1. SrTa<sub>2</sub>V<sub>2</sub>O<sub>11</sub> in Cm, Re<sub>Ta</sub> defect (site 2 of 2), 1-in-4 replacement: r2SCAN+rVV10 substitution energy 5.73 eV
2. Ta2V3Mo in R-3m, Cr substituting for V, 1 in 12: DFT (LDA) (remark: doubtful: it includes the strain energy of another functional's geometry) substitution energy 0.02 eV
3. CsAlTe2 in C2, I substituting for Te (4-fold site), 1 in 16: DFT (r2SCAN) (remark: doubtful: it includes the strain energy of another functional's geometry) substitution energy 0.70 eV
4. Cu3Au-type TaIr<sub>3</sub>, W<sub>Ta</sub> defect, 1-in-8 replacement: DFT (LDA) (remark: doubtful: it includes the strain energy of another functional's geometry) substitution energy 1.52 eV
5. wurtzite ZnSe in P63mc, Sc substituting for Zn, 1 in 24: DFT (PBEsol) (remark: doubtful) substitution energy -0.52 eV
6. HfPdTe4 in P-3m1, P substituting for Te (next to 3 Pd), 1 in 16: rVV10 substitution energy 0.69 eV
7. In<sub>7</sub>As<sub>2</sub>Sb<sub>5</sub> in P1, Ga<sub>In</sub> defect (site 1 of 7), 1-in-14 replacement: DFT (r2SCAN) substitution energy 0.03 eV
8. TiMo3S2Se6 in Cm, As substituting for S (next to 3 Mo), 1 in 4: PET-OMAD-S (machine-learned potential) (remark: doubtful: it includes the strain energy of another functional's geometry) substitution energy 1.59 eV
9. La<sub>2</sub>Ti<sub>2</sub>SiO<sub>9</sub> in C2/m, Cd<sub>Ti</sub> defect (site 1 of 2), 1-in-4 replacement: hybrid DFT (HSE06) substitution energy 11.30 eV
10. MoSi<sub>2</sub> (moly disilicide) in Pnma, Al<sub>Si</sub> defect (10-fold site), 1-in-16 replacement: DFT (LDA) substitution energy 0.47 eV
11. CaY<sub>2</sub>ZrO<sub>6</sub> in R3, Lu<sub>Y</sub> defect (site 2 of 2), 1-in-8 replacement: MACE-MPA-0 (machine-learned potential) substitution energy -0.29 eV
12. orpiment (arsenious sulfide), Sb<sub>S</sub> defect (site 1 of 3), 1-in-24 replacement: rVV10 substitution energy 1.39 eV